Relaxed structures from a DFT study of Sn substituting for Ni at the (011) twin boundary in MnP-type NiSi

They can include metastable forms and reference structures, such as a clean host or a free molecule. Learned potentials proposed many of the starting structures, and made any amorphous part.

A periodic cell (Ni47Si48Sn), relaxed in r2SCAN:
96
Lattice="10.2221 0 0 0 10.034 0 0 0 11.1379" pbc="T T T"
Si 0.917 0.859 0.456
Si 6.019 0.86 0.48
Si 0.907 4.217 0.47
Si 6.002 4.215 0.478
Si 0.907 7.535 0.469
Si 6.003 7.537 0.477
Ni 2.523 2.539 1.043
Ni 7.608 2.611 1.044
Ni 7.608 9.143 1.044
Ni 2.524 9.216 1.044
Ni 2.515 5.877 1.063
Ni 7.623 5.876 1.077
Ni 10.194 2.539 1.736
Ni 5.074 5.875 1.747
Ni 10.194 9.21 1.735
Ni 5.074 2.52 1.753
Ni 10.184 5.875 1.754
Ni 5.074 9.231 1.753
Si 8.364 0.859 2.143
Si 3.46 0.86 2.332
Si 3.52 4.234 2.306
Si 3.52 7.519 2.306
Si 8.585 4.22 2.355
Si 8.584 7.532 2.355
Si 1.788 2.702 3.183
Si 1.787 9.051 3.183
Si 6.75 2.546 3.28
Si 1.644 5.876 3.254
Si 6.739 5.875 3.253
Si 6.749 9.204 3.28
Sn 0.026 0.859 3.859
Ni 5.135 0.859 3.86
Ni 0.05 4.217 3.858
Ni 5.154 4.199 3.864
Ni 0.051 7.537 3.857
Ni 5.154 7.554 3.864
Ni 2.546 0.859 4.519
Ni 7.689 0.856 4.525
Ni 7.673 4.238 4.548
Ni 7.672 7.51 4.548
Ni 2.62 4.256 4.556
Ni 2.62 7.495 4.556
Si 4.189 2.529 5.122
Si 4.228 5.876 5.142
Si 9.309 5.876 5.143
Si 4.19 9.223 5.123
Si 9.235 2.748 5.296
Si 9.232 9.001 5.294
Si 5.997 0.859 6.052
Si 0.934 4.222 6.071
Si 5.998 4.208 6.068
Si 0.935 7.531 6.07
Si 5.997 7.546 6.068
Si 1.075 0.861 6.38
Ni 7.566 2.531 6.692
Ni 2.539 2.585 6.654
Ni 2.525 5.877 6.653
Ni 7.614 5.877 6.654
Ni 2.538 9.171 6.654
Ni 7.566 9.222 6.692
Ni 5.062 2.53 7.332
Ni 5.069 5.876 7.339
Ni 10.176 5.875 7.332
Ni 5.061 9.221 7.332
Ni 10.175 2.565 7.381
Ni 10.175 9.186 7.378
Si 3.469 0.86 7.907
Si 8.558 0.859 7.932
Si 3.474 4.222 7.936
Si 8.561 4.219 7.938
Si 3.475 7.531 7.934
Si 8.561 7.534 7.939
Si 1.639 5.876 8.845
Si 6.749 5.875 8.846
Si 1.655 2.544 8.865
Si 6.735 2.532 8.875
Si 1.655 9.207 8.864
Si 6.735 9.218 8.875
Ni 0.036 0.86 9.421
Ni 5.146 0.86 9.431
Ni 0.037 4.216 9.43
Ni 5.152 4.21 9.431
Ni 0.038 7.538 9.428
Ni 5.152 7.542 9.431
Ni 2.605 0.858 10.104
Ni 7.704 0.857 10.126
Ni 2.601 4.211 10.117
Ni 7.7 4.216 10.117
Ni 2.601 7.54 10.116
Ni 7.699 7.532 10.117
Si 4.209 2.534 10.687
Si 9.308 2.543 10.68
Si 4.192 5.876 10.687
Si 9.307 5.876 10.7
Si 4.209 9.217 10.687
Si 9.309 9.207 10.68

A periodic cell (Ni79Si80Sn), relaxed in r2SCAN with the first 24 atoms held:
160
Lattice="5.111 6.4961 0 -5.111 6.4961 0 0 0 28.746" pbc="T T T"
Ni 1.278 2.086 0
Ni -1.278 2.733 0
Ni -1.278 5.334 0
Ni 3.833 5.334 0
Ni -3.833 5.981 0
Ni 1.278 5.981 0
Ni 1.278 8.582 0
Ni -1.278 9.229 0
Si -0.401 0.762 0.951
Si 0.401 4.01 0.951
Si -0.401 7.258 0.951
Si 0.401 10.507 0.951
Si -2.846 5.54 1.96
Si 2.265 5.54 1.96
Si -2.265 8.788 1.96
Si 2.846 8.788 1.96
Si -0.291 2.292 26.787
Si 0.291 5.54 26.787
Si -0.291 8.788 26.787
Si 0.291 12.036 26.787
Si -2.956 4.011 27.796
Si 2.155 4.01 27.796
Si -2.155 7.258 27.796
Si 2.956 7.258 27.796
Ni -1.221 4.21 2.662
Ni -3.898 7.46 2.662
Ni 1.212 7.46 2.661
Ni -1.222 10.707 2.666
Ni 1.309 3.661 3.056
Ni -1.324 6.911 3.057
Ni 3.788 6.91 3.057
Ni 1.309 10.157 3.055
Si -0.355 2.342 3.809
Si 0.335 5.592 3.806
Si -0.355 8.838 3.811
Si 0.337 12.088 3.808
Si -2.199 3.981 4.756
Si 2.911 3.977 4.759
Si -2.942 7.227 4.759
Si 2.167 7.226 4.757
Ni 1.22 2.68 5.542
Ni -1.258 5.932 5.544
Ni 3.851 5.93 5.543
Ni 1.224 9.177 5.543
Ni -1.338 2.089 5.875
Ni -3.814 5.339 5.875
Ni 1.296 5.338 5.874
Ni -1.336 8.586 5.879
Si 0.341 0.79 6.645
Si -0.393 4.041 6.64
Si 0.347 7.288 6.647
Si -0.388 10.538 6.641
Si -2.22 5.673 7.607
Si 2.886 5.66 7.605
Si -2.949 8.905 7.608
Si 2.176 8.919 7.606
Ni 1.199 4.359 8.356
Ni -1.265 7.611 8.37
Ni 3.837 7.601 8.376
Ni 1.21 10.872 8.361
Ni -1.351 3.785 8.718
Ni -3.84 7.023 8.724
Ni 1.292 7.027 8.725
Ni -1.357 10.274 8.705
Si 0.307 2.48 9.484
Si -0.377 5.72 9.497
Si 0.351 8.995 9.458
Si -0.414 12.208 9.506
Si -2.95 4.108 10.444
Si 2.122 4.12 10.438
Si -2.268 7.337 10.428
Si 2.882 7.354 10.466
Ni -1.294 9.318 11.136
Ni -3.938 6.034 11.223
Ni -1.281 2.791 11.264
Ni 1.227 6.035 11.294
Ni 1.26 2.214 11.539
Ni 1.326 8.751 11.548
Ni -1.375 5.437 11.552
Ni 3.724 5.466 11.602
Si -0.369 7.447 12.042
Si -0.388 0.906 12.335
Si 0.266 4.145 12.405
Si 0.211 10.595 12.367
Si -2.303 9.215 13.167
Si -3.077 5.536 13.255
Si 2.127 5.757 13.436
Si 2.898 8.908 13.408
Ni -3.884 7.594 14.05
Ni 1.292 10.23 14.339
Ni 1.262 3.733 14.408
Ni -1.278 4.355 14.372
Sn -1.279 7.03 14.372
Ni 3.832 7.006 14.374
Ni -1.279 10.879 14.373
Ni 1.327 7.594 14.696
Si -0.345 2.413 15.339
Si 0.427 12.253 15.31
Si 0.518 5.537 15.491
Si -0.254 9.215 15.579
Si -2.823 4.146 16.342
Si 2.344 4.1 16.379
Si 2.941 7.402 16.412
Si -2.188 7.447 16.704
Ni 3.941 5.467 17.145
Ni 1.228 2.256 17.197
Ni -1.181 5.438 17.195
Ni 1.294 8.711 17.208
Ni -1.276 2.791 17.483
Ni -3.784 6.036 17.452
Ni 1.38 6.034 17.524
Ni -1.263 9.318 17.609
Si -0.328 0.859 18.28
Si 0.392 4.109 18.302
Si -0.289 7.337 18.319
Si 0.433 10.617 18.308
Si -2.18 5.72 19.25
Si 2.968 5.713 19.241
Si -2.907 8.995 19.288
Si 2.247 8.976 19.262
Ni -1.205 3.786 20.029
Ni -3.848 7.027 20.022
Ni 1.283 7.024 20.022
Ni -1.199 10.274 20.042
Ni 1.344 4.376 20.385
Ni -1.292 7.611 20.377
Ni 3.829 7.601 20.371
Ni 1.355 10.856 20.39
Si 0.379 2.423 21.141
Si -0.336 5.673 21.14
Si 0.393 8.906 21.138
Si -0.331 12.156 21.142
Si -2.164 4.041 22.107
Si 2.943 4.041 22.105
Si -2.902 7.288 22.1
Si 2.214 7.286 22.102
Ni -1.218 2.09 22.872
Ni -3.852 5.339 22.873
Ni 1.258 5.34 22.872
Ni -1.22 8.587 22.868
Ni 1.331 2.681 23.204
Ni -1.298 5.932 23.204
Ni 3.814 5.93 23.204
Ni 1.334 9.176 23.205
Si 0.387 0.73 23.99
Si -0.356 3.98 23.991
Si 0.386 7.227 23.988
Si -0.356 10.473 23.988
Si -2.891 5.591 24.941
Si 2.218 5.591 24.939
Si -2.201 8.838 24.936
Si 2.91 8.838 24.938
Ni 1.246 3.661 25.692
Ni -1.232 6.911 25.69
Ni 3.879 6.91 25.691
Ni 1.246 10.157 25.692
Ni -1.334 4.21 26.084
Ni -3.768 7.46 26.086
Ni 1.342 7.46 26.085
Ni -1.333 10.707 26.08

A periodic cell (Ni79Si80Sn), relaxed in r2SCAN with the first 24 atoms held:
160
Lattice="5.111 6.4961 0 -5.111 6.4961 0 0 0 28.746" pbc="T T T"
Ni 1.278 2.086 0
Ni -1.278 2.733 0
Ni -1.278 5.334 0
Ni 3.833 5.334 0
Ni -3.833 5.981 0
Ni 1.278 5.981 0
Ni 1.278 8.582 0
Ni -1.278 9.229 0
Si -0.401 0.762 0.951
Si 0.401 4.01 0.951
Si -0.401 7.258 0.951
Si 0.401 10.507 0.951
Si -2.846 5.54 1.96
Si 2.265 5.54 1.96
Si -2.265 8.788 1.96
Si 2.846 8.788 1.96
Si -0.291 2.292 26.787
Si 0.291 5.54 26.787
Si -0.291 8.788 26.787
Si 0.291 12.036 26.787
Si -2.956 4.011 27.796
Si 2.155 4.01 27.796
Si -2.155 7.258 27.796
Si 2.956 7.258 27.796
Ni -1.215 4.211 2.661
Ni -3.891 7.459 2.667
Ni 1.219 7.458 2.665
Ni -1.215 10.71 2.669
Ni 1.323 3.664 3.059
Ni -1.314 6.909 3.055
Ni 3.798 6.911 3.06
Ni 1.318 10.158 3.056
Si -0.335 2.345 3.806
Si 0.346 5.589 3.807
Si -0.343 8.838 3.805
Si 0.351 12.087 3.814
Si -2.181 3.97 4.754
Si 2.94 3.979 4.764
Si -2.919 7.225 4.758
Si 2.184 7.217 4.76
Ni -1.236 5.926 5.545
Ni 3.881 5.926 5.549
Ni 1.238 9.171 5.539
Ni 1.258 2.684 5.555
Ni -1.307 2.077 5.858
Ni -3.78 5.333 5.882
Ni 1.316 5.335 5.874
Ni -1.308 8.582 5.876
Si 0.404 0.793 6.64
Si -0.383 4.032 6.63
Si 0.363 7.285 6.652
Si -0.352 10.532 6.67
Si -2.169 5.672 7.621
Si 2.908 5.659 7.602
Si -2.87 8.925 7.619
Si 2.195 8.915 7.593
Ni 1.214 4.362 8.319
Ni 3.895 7.615 8.298
Ni -1.218 7.598 8.424
Ni 1.278 10.856 8.395
Ni -1.316 3.783 8.731
Ni 1.302 7.014 8.724
Ni -3.729 7.054 8.743
Ni -1.3 10.311 8.77
Si -0.296 12.275 9.386
Si 0.331 2.466 9.486
Si 0.364 8.983 9.507
Si -0.341 5.698 9.595
Si 2.893 7.515 10.312
Si 2.116 4.035 10.363
Si -2.846 4.119 10.496
Si -2.138 7.336 10.531
Ni -3.849 6.029 11.35
Ni 1.302 6.007 11.322
Ni -1.22 9.312 11.344
Ni -1.21 2.783 11.376
Ni 1.389 2.248 11.482
Ni 1.377 8.63 11.523
Ni -1.312 5.494 11.717
Sn 3.809 5.523 11.876
Si 0.35 4.142 12.418
Si 0.601 10.46 12.425
Si -0.251 7.408 12.452
Si 0.057 1.14 12.765
Si 2.861 8.894 13.446
Si -2.982 5.729 13.512
Si -2.244 8.925 13.457
Si 1.949 5.703 13.704
Ni -1.292 4.334 14.327
Ni -1.296 7.009 14.386
Ni 3.789 6.955 14.416
Ni 1.226 3.708 14.476
Ni 1.269 10.247 14.497
Ni 1.249 7.617 14.612
Ni -1.381 10.842 14.57
Ni -3.835 7.58 14.717
Si -0.455 2.455 15.42
Si -0.431 8.942 15.405
Si 0.235 5.668 15.49
Si 0.332 12.123 15.451
Si -2.84 4.147 16.433
Si 2.214 4.149 16.442
Si 2.854 7.392 16.432
Si -2.204 7.375 16.453
Ni 1.21 2.205 17.155
Ni 3.86 5.456 17.191
Ni 1.202 8.712 17.159
Ni -1.245 5.444 17.278
Ni -1.336 2.771 17.54
Ni -3.811 6.044 17.514
Ni 1.287 6.031 17.534
Ni -1.328 9.276 17.523
Si -0.373 0.842 18.303
Si 0.356 4.07 18.303
Si -0.367 7.356 18.323
Si 0.349 10.594 18.288
Si -2.932 8.957 19.241
Si 2.169 8.963 19.245
Si -2.223 5.73 19.3
Si 2.895 5.714 19.261
Ni -1.257 3.771 20.027
Ni -3.898 7.022 20.036
Ni 1.225 7.019 20.037
Ni -1.254 10.265 20.025
Ni 1.304 4.347 20.382
Ni -1.335 7.613 20.395
Ni 3.775 7.604 20.377
Ni 1.298 10.847 20.377
Si 0.343 2.41 21.136
Si -0.369 5.659 21.144
Si 0.35 8.906 21.141
Si -0.378 12.152 21.134
Si -2.202 4.037 22.1
Si 2.913 4.035 22.101
Si -2.935 7.285 22.109
Si 2.178 7.284 22.106
Ni -1.249 2.09 22.867
Ni -3.884 5.334 22.872
Ni 1.23 5.332 22.874
Ni -1.248 8.584 22.87
Ni 1.305 2.679 23.202
Ni -1.324 5.925 23.208
Ni 3.787 5.926 23.202
Ni 1.306 9.174 23.206
Si 0.361 0.729 23.989
Si -0.381 3.974 23.989
Si 0.363 7.223 23.989
Si -0.38 10.471 23.99
Si -2.906 5.59 24.939
Si 2.208 5.59 24.939
Si -2.214 8.838 24.937
Si 2.898 8.838 24.938
Ni 1.236 3.662 25.689
Ni -1.243 6.908 25.693
Ni 3.869 6.909 25.693
Ni 1.236 10.157 25.691
Ni -1.34 4.211 26.085
Ni -3.775 7.46 26.082
Ni 1.337 7.46 26.081
Ni -1.341 10.707 26.085

A periodic cell (Ni79Si80Sn), relaxed in r2SCAN with the first 24 atoms held:
160
Lattice="5.111 6.4961 0 -5.111 6.4961 0 0 0 28.746" pbc="T T T"
Ni 1.278 2.086 0
Ni -1.278 2.733 0
Ni -1.278 5.334 0
Ni 3.833 5.334 0
Ni -3.833 5.981 0
Ni 1.278 5.981 0
Ni 1.278 8.582 0
Ni -1.278 9.229 0
Si -0.401 0.762 0.951
Si 0.401 4.01 0.951
Si -0.401 7.258 0.951
Si 0.401 10.507 0.951
Si -2.846 5.54 1.96
Si 2.265 5.54 1.96
Si -2.265 8.788 1.96
Si 2.846 8.788 1.96
Si -0.291 2.292 26.787
Si 0.291 5.54 26.787
Si -0.291 8.788 26.787
Si 0.291 12.036 26.787
Si -2.956 4.011 27.796
Si 2.155 4.01 27.796
Si -2.155 7.258 27.796
Si 2.956 7.258 27.796
Ni -1.216 4.211 2.663
Ni -3.894 7.459 2.664
Ni 1.218 7.459 2.666
Ni -1.219 10.707 2.67
Ni 1.32 3.663 3.06
Ni -1.316 6.909 3.057
Ni 3.793 6.911 3.06
Ni 1.314 10.159 3.056
Si -0.341 2.343 3.811
Si 0.345 5.59 3.811
Si -0.349 8.838 3.815
Si 0.34 12.088 3.81
Si -2.177 3.97 4.755
Si 2.93 3.984 4.768
Si -2.922 7.23 4.756
Si 2.183 7.222 4.762
Ni -1.241 5.925 5.545
Ni 1.239 9.178 5.536
Ni 1.244 2.683 5.555
Ni 3.872 5.933 5.567
Ni -1.31 2.087 5.876
Ni -3.791 5.329 5.868
Ni 1.312 5.336 5.883
Ni -1.32 8.59 5.891
Si 0.4 0.79 6.645
Si -0.375 4.037 6.657
Si 0.367 7.295 6.65
Si -0.356 10.535 6.652
Si -2.237 5.691 7.59
Si 2.9 5.652 7.628
Si -2.927 8.921 7.628
Si 2.187 8.918 7.601
Ni 3.896 7.6 8.303
Ni 1.218 4.357 8.385
Ni -1.243 7.643 8.398
Ni 1.246 10.859 8.411
Ni -1.335 3.759 8.732
Ni 1.308 7.05 8.737
Ni -1.289 10.274 8.733
Ni -3.787 7.052 8.763
Si -0.487 5.735 9.376
Si -0.337 12.227 9.522
Si 0.329 2.472 9.591
Si 0.389 8.996 9.553
Si 2.249 3.898 10.393
Si 3.078 7.502 10.369
Si -2.912 4.168 10.515
Si -2.21 7.414 10.522
Ni -1.268 2.837 11.307
Ni -3.847 6.079 11.337
Ni -1.195 9.334 11.324
Sn 1.253 6.034 11.396
Ni 3.807 5.517 11.56
Ni -1.288 5.561 11.615
Ni 1.31 2.28 11.748
Ni 1.335 8.786 11.673
Si -0.314 0.906 12.442
Si -0.425 7.615 12.54
Si 0.296 10.719 12.46
Si -0.071 3.967 12.768
Si -2.907 5.693 13.454
Si -2.177 9.016 13.509
Si 2.93 8.966 13.483
Si 2.241 5.646 13.761
Ni 3.867 7.018 14.447
Ni -3.823 7.621 14.415
Ni 1.274 10.261 14.418
Ni 1.278 3.712 14.507
Ni -1.292 6.987 14.451
Ni 1.291 7.629 14.52
Ni -1.242 10.853 14.614
Ni -1.317 4.345 14.682
Si -0.379 2.399 15.447
Si -0.366 8.921 15.436
Si 0.427 12.22 15.403
Si 0.364 5.719 15.454
Si -2.268 7.407 16.409
Si 2.861 7.403 16.427
Si -2.916 4.149 16.451
Si 2.252 4.179 16.47
Ni 1.228 2.245 17.162
Ni -1.241 5.465 17.168
Ni 3.909 5.483 17.174
Ni 1.219 8.703 17.189
Ni -1.319 2.803 17.521
Ni -3.797 6.046 17.526
Ni 1.315 6.045 17.547
Ni -1.31 9.287 17.524
Si -0.349 0.871 18.291
Si 0.35 4.112 18.305
Si -0.373 7.343 18.295
Si 0.358 10.599 18.303
Si -2.919 8.973 19.248
Si -2.199 5.722 19.251
Si 2.927 5.728 19.251
Si 2.195 8.972 19.258
Ni -1.239 3.778 20.029
Ni -3.874 7.025 20.029
Ni 1.239 7.024 20.025
Ni -1.239 10.275 20.027
Ni 1.318 4.364 20.376
Ni -1.322 7.61 20.37
Ni 3.796 7.613 20.369
Ni 1.317 10.856 20.38
Si 0.363 2.417 21.132
Si -0.363 5.666 21.133
Si 0.358 8.909 21.134
Si -0.362 12.162 21.135
Si -2.188 4.041 22.102
Si 2.924 4.041 22.101
Si -2.921 7.289 22.1
Si 2.193 7.289 22.097
Ni -1.237 2.091 22.866
Ni -3.872 5.341 22.865
Ni 1.239 5.342 22.864
Ni -1.238 8.586 22.867
Ni 1.315 2.683 23.199
Ni -1.315 5.93 23.202
Ni 3.797 5.93 23.203
Ni 1.315 9.178 23.2
Si 0.372 0.733 23.986
Si -0.37 3.98 23.987
Si 0.372 7.228 23.986
Si -0.371 10.474 23.986
Si -2.902 5.591 24.935
Si 2.209 5.591 24.935
Si -2.21 8.839 24.935
Si 2.902 8.839 24.934
Ni 1.239 3.662 25.691
Ni -1.239 6.91 25.69
Ni 3.872 6.91 25.69
Ni 1.239 10.158 25.69
Ni -1.338 4.212 26.082
Ni -3.773 7.459 26.082
Ni 1.338 7.46 26.081
Ni -1.338 10.708 26.08

A periodic cell (Ni79Si80Sn), relaxed in r2SCAN with the first 24 atoms held:
160
Lattice="5.111 6.4961 0 -5.111 6.4961 0 0 0 28.746" pbc="T T T"
Ni 1.278 2.086 0
Ni -1.278 2.733 0
Ni -1.278 5.334 0
Ni 3.833 5.334 0
Ni -3.833 5.981 0
Ni 1.278 5.981 0
Ni 1.278 8.582 0
Ni -1.278 9.229 0
Si -0.401 0.762 0.951
Si 0.401 4.01 0.951
Si -0.401 7.258 0.951
Si 0.401 10.507 0.951
Si -2.846 5.54 1.96
Si 2.265 5.54 1.96
Si -2.265 8.788 1.96
Si 2.846 8.788 1.96
Si -0.291 2.292 26.787
Si 0.291 5.54 26.787
Si -0.291 8.788 26.787
Si 0.291 12.036 26.787
Si -2.956 4.011 27.796
Si 2.155 4.01 27.796
Si -2.155 7.258 27.796
Si 2.956 7.258 27.796
Ni -1.218 4.21 2.668
Ni -3.894 7.461 2.669
Ni 1.217 7.46 2.67
Ni -1.218 10.707 2.668
Ni 1.315 3.663 3.061
Ni -1.319 6.91 3.059
Ni 3.794 6.909 3.058
Ni 1.315 10.158 3.058
Si -0.347 2.342 3.817
Si 0.342 5.592 3.814
Si -0.349 8.839 3.815
Si 0.345 12.087 3.814
Si -2.186 3.98 4.763
Si 2.926 3.979 4.765
Si -2.929 7.229 4.765
Si 2.184 7.226 4.764
Ni 1.239 9.179 5.548
Ni 1.237 2.682 5.554
Ni -1.246 5.931 5.552
Ni 3.87 5.93 5.551
Ni -1.319 2.093 5.889
Ni -3.796 5.34 5.885
Ni 1.313 5.338 5.88
Ni -1.32 8.59 5.887
Si 0.362 7.29 6.649
Si 0.363 0.794 6.66
Si -0.376 4.044 6.659
Si -0.369 10.537 6.656
Si -2.202 5.679 7.622
Si 2.917 5.666 7.616
Si -2.917 8.916 7.62
Si 2.196 8.923 7.613
Ni 1.233 4.367 8.366
Ni -1.237 7.624 8.387
Ni 3.866 7.616 8.386
Ni 1.234 10.864 8.382
Ni -1.328 3.791 8.74
Ni -3.802 7.036 8.743
Ni 1.319 7.033 8.721
Ni -1.316 10.281 8.733
Si 0.355 2.491 9.508
Si -0.352 5.737 9.481
Si 0.381 8.979 9.512
Si -0.364 12.227 9.512
Si -2.946 4.127 10.471
Si 2.166 4.11 10.45
Si -2.208 7.358 10.467
Si 2.862 7.383 10.45
Ni -1.262 2.828 11.246
Ni -1.232 9.3 11.182
Ni 1.232 6.047 11.274
Ni -3.885 6.066 11.286
Ni -1.312 5.469 11.533
Ni 1.315 2.241 11.601
Ni 3.743 5.458 11.566
Ni 1.315 8.756 11.639
Si -0.458 0.921 12.212
Si 0.307 4.176 12.374
Si -0.315 7.396 12.376
Si 0.26 10.673 12.394
Si -2.823 5.499 13.256
Si -2.013 9.13 13.254
Si 2.165 5.766 13.393
Si 2.955 8.97 13.394
Ni 1.277 3.784 14.374
Ni -1.234 4.415 14.37
Ni -1.3 7.078 14.378
Ni 3.854 7.077 14.368
Sn -3.834 7.645 14.375
Ni 1.276 7.646 14.372
Ni 1.277 10.231 14.374
Ni -1.322 10.911 14.369
Si 0.389 5.767 15.353
Si -0.402 8.971 15.352
Si -0.547 2.637 15.491
Si 0.262 11.994 15.492
Si -2.816 4.179 16.351
Si 2.25 4.178 16.371
Si 2.871 7.396 16.371
Si -2.098 7.418 16.535
Ni 1.24 2.243 17.142
Ni 1.24 8.758 17.105
Ni -1.188 5.46 17.182
Ni 3.866 5.469 17.218
Ni 1.323 6.048 17.471
Ni -3.783 6.067 17.46
Ni -1.295 9.325 17.501
Ni -1.324 2.805 17.564
Si -0.348 0.864 18.28
Si 0.389 4.111 18.295
Si -0.306 7.385 18.296
Si 0.39 10.624 18.275
Si -2.192 5.732 19.235
Si -2.912 8.988 19.237
Si 2.174 8.98 19.233
Si 2.906 5.738 19.268
Ni -1.24 3.785 20.014
Ni -3.865 7.037 20.004
Ni 1.236 7.034 20.025
Ni -1.228 10.288 20.006
Ni 1.321 4.368 20.38
Ni -1.311 7.617 20.361
Ni 3.791 7.625 20.36
Ni 1.321 10.864 20.364
Si 0.361 2.421 21.127
Si -0.362 5.667 21.131
Si 0.359 8.925 21.134
Si -0.354 12.176 21.125
Si -2.188 4.041 22.09
Si 2.93 4.044 22.088
Si -2.919 7.29 22.086
Si 2.193 7.29 22.097
Ni -1.236 2.095 22.86
Ni -3.87 5.341 22.862
Ni 1.242 5.339 22.866
Ni -1.237 8.59 22.858
Ni 1.318 2.682 23.193
Ni -1.316 5.931 23.195
Ni 3.801 5.931 23.195
Ni 1.316 9.179 23.199
Si 0.373 0.733 23.982
Si -0.37 3.979 23.982
Si 0.37 7.227 23.983
Si -0.37 10.476 23.984
Si -2.9 5.591 24.933
Si 2.213 5.591 24.933
Si -2.208 8.838 24.93
Si 2.904 8.839 24.932
Ni 1.241 3.663 25.687
Ni -1.239 6.909 25.689
Ni 3.874 6.91 25.689
Ni 1.241 10.158 25.689
Ni -1.337 4.211 26.079
Ni -3.772 7.461 26.078
Ni 1.338 7.46 26.077
Ni -1.338 10.707 26.079

A slab (Ni79Si80Sn), relaxed in r2SCAN with the first 24 atoms held:
160
Lattice="5.111 6.4961 0 -5.111 6.4961 0 0 0 40.47" pbc="T T F"
Si -0.293 2.347 19.711
Si 0.298 5.595 19.711
Si -0.293 8.843 19.711
Si 0.298 12.091 19.711
Si -2.95 4.055 20.719
Si 2.161 4.055 20.719
Si -2.156 7.303 20.719
Si 2.955 7.303 20.719
Ni 1.278 2.13 21.662
Ni -1.276 2.772 21.68
Ni -1.273 5.379 21.662
Ni 3.838 5.378 21.662
Ni -3.829 6.02 21.68
Ni 1.282 6.02 21.68
Ni 1.278 8.627 21.662
Ni -1.276 9.268 21.68
Si -0.399 0.802 22.62
Si 0.404 4.05 22.62
Si -0.399 7.298 22.62
Si 0.404 10.546 22.62
Si -2.842 5.568 23.636
Si 2.269 5.568 23.636
Si -2.263 8.816 23.636
Si 2.848 8.816 23.636
Si -2.957 5.72 6.5
Si 2.154 5.72 6.5
Si -2.151 8.969 6.501
Si 2.96 8.969 6.501
Ni 1.282 3.773 7.283
Ni -1.279 7.021 7.282
Ni 3.832 7.021 7.282
Ni 1.282 10.269 7.283
Ni -1.344 4.41 7.512
Ni -3.764 7.658 7.51
Ni 1.347 7.658 7.511
Ni -1.344 10.906 7.511
Si -0.348 2.473 8.209
Si 0.351 5.721 8.209
Si -0.348 8.969 8.209
Si 0.351 12.217 8.209
Si -2.886 4.234 9.259
Si 2.225 4.234 9.259
Si -2.222 7.481 9.258
Si 2.889 7.481 9.258
Ni 1.232 2.299 10.024
Ni -1.229 5.547 10.025
Ni 3.882 5.548 10.025
Ni 1.232 8.796 10.025
Ni -1.306 2.874 10.342
Ni -3.802 6.122 10.343
Ni 1.309 6.123 10.343
Ni -1.306 9.37 10.343
Si -0.356 0.937 11.127
Si 0.36 4.185 11.127
Si -0.356 7.433 11.128
Si 0.359 10.682 11.128
Si -2.198 5.824 12.091
Si 2.914 5.824 12.091
Si -2.91 9.072 12.091
Si 2.201 9.072 12.091
Ni -1.237 3.88 12.88
Ni -3.87 7.128 12.88
Ni 1.241 7.128 12.88
Ni -1.237 10.376 12.88
Ni 1.318 4.464 13.207
Ni -1.315 7.713 13.207
Ni 3.796 7.713 13.207
Ni 1.318 10.96 13.207
Si 0.365 2.52 13.997
Si -0.361 5.768 13.997
Si 0.365 9.016 13.997
Si -0.361 12.264 13.997
Si -2.194 4.125 14.961
Si 2.917 4.124 14.961
Si -2.913 7.372 14.961
Si 2.199 7.372 14.961
Ni -1.236 2.179 15.736
Ni -3.871 5.427 15.736
Ni 1.24 5.427 15.736
Ni -1.237 8.675 15.737
Ni 1.317 2.758 16.085
Ni -1.312 6.006 16.084
Ni 3.799 6.006 16.085
Ni 1.317 9.254 16.084
Si 0.368 0.811 16.876
Si -0.364 4.059 16.876
Si 0.368 7.307 16.876
Si -0.364 10.555 16.876
Si -2.904 5.65 17.824
Si 2.207 5.65 17.824
Si -2.202 8.899 17.825
Si 2.909 8.898 17.824
Ni 1.242 3.719 18.601
Ni -1.237 6.966 18.6
Ni 3.873 6.966 18.601
Ni 1.242 10.214 18.601
Ni -1.334 4.272 18.979
Ni -3.772 7.52 18.978
Ni 1.339 7.52 18.977
Ni -1.334 10.768 18.978
Ni -1.216 4.239 24.36
Ni -3.89 7.486 24.354
Ni 1.22 7.483 24.354
Ni -1.216 10.736 24.362
Ni 1.319 3.692 24.743
Ni -1.314 6.941 24.748
Ni 3.798 6.941 24.742
Ni 1.32 10.188 24.743
Si -0.338 2.37 25.514
Si 0.342 5.617 25.519
Si -0.336 8.867 25.51
Si 0.346 12.114 25.511
Si -2.186 4.011 26.469
Si 2.927 4.007 26.471
Si -2.929 7.253 26.464
Si 2.192 7.261 26.462
Ni 1.243 2.703 27.264
Ni -1.245 5.954 27.28
Ni 3.874 5.958 27.26
Ni 1.242 9.206 27.271
Ni -1.317 2.127 27.589
Ni -3.799 5.368 27.593
Ni 1.32 5.37 27.594
Ni -1.316 8.611 27.58
Si 0.358 0.817 28.388
Si -0.345 4.059 28.379
Si 0.371 7.319 28.357
Si -0.35 10.557 28.392
Si -2.227 5.638 29.349
Si 2.927 5.666 29.33
Si -2.904 8.919 29.338
Si 2.176 8.923 29.362
Ni 1.259 4.358 30.121
Ni -1.244 7.585 30.071
Ni 3.857 7.605 30.094
Ni 1.226 10.845 30.192
Ni -1.324 3.75 30.439
Ni 1.318 7.023 30.435
Ni -3.79 7.022 30.451
Ni -1.323 10.301 30.459
Si 0.338 2.459 31.206
Si -0.356 5.7 31.153
Si 0.265 8.94 31.266
Si -0.379 12.232 31.324
Si 2.266 3.92 32.216
Si -2.138 7.208 32.233
Si 2.871 7.17 32.227
Si -2.856 3.838 32.27
Ni -3.788 5.801 32.844
Ni 1.19 5.846 32.861
Ni -1.184 2.543 33.011
Ni -1.251 5.209 33.133
Ni -1.221 9.142 33.116
Ni 1.287 1.936 33.153
Ni 1.245 8.462 33.211
Si 4.717 6.872 33.724
Si 0.422 10.501 33.937
Si 0.432 3.916 33.95
Si -0.403 7.115 34.019
Sn 2.916 4.878 34.829
